Task: estimate the MS2 result for triclinic GaSiGe2 in P1, #1 (P1 order with 62% unlike pairs) (remark: doubtful: it includes the strain energy of another functional's geometry).
Answer: energy relative to the P2 ordering -6.274 meV atom⁻¹